Computed values

Formula & Symmetry & Functional & Result \\
\hline
niobium nickel germanide NbNiGe & Pnma & r2SCAN meta-GGA & resistivity times mean free path along worst axis 30.5 ×10⁻¹⁶ Ω m² \\
Zr-Mn-Pt compound ZrMn$_{4}$Pt$_{15}$ & P4/mmm & r2SCAN meta-GGA & states at the Fermi level 0.70 per eV per atom \\